First-principles data

DFT (PBE) run on NiAs-type MoN (space group P63/mmc), -1.5% uniaxial strain along [1-100] finished: mean transverse strain ε_trans = 0.364 %
DFT (PBE) run on tetragonal spinel V₂ZnO₄, ε_[110] = +2.4%, uniaxial finished: mean transverse strain ε_trans = -0.896 %
DFT (PBE) run on tetragonal ordered Rb₀.₅K₀.₅Cl (space group P4/mmm, #123), ε_[001] = -0.8%, uniaxial finished: mean transverse strain ε_trans = 0.087 %
DFT-LDA run on rhombohedral Al₃CuEr₂ (space group R3̄m, #166), ε_[0001] = +0.8%, uniaxial finished: mean transverse strain ε_trans = -0.217 %
DFT (PBE) run on tetragonal Ni₆PtFe (space group P4/mmm, #123), ε_[110] = +2%, uniaxial finished: mean transverse strain ε_trans = -0.582 %
DFT (PBEsol) run on hexagonal AlNb₄C₃ (space group P6₃/mmc, #194), ε_[11̄00] = +0.75%, uniaxial finished: mean transverse strain ε_trans = -0.190 %
DFT (PBEsol) run on PbCaSb4O12 (space group P-31m), -1% uniaxial strain along [1-100] finished: mean transverse strain ε_trans = 0.371 %
DFT-LDA run on GaAlSb2 (space group P3m1), +0.5% uniaxial strain along [1-100] finished: mean transverse strain ε_trans = -0.119 %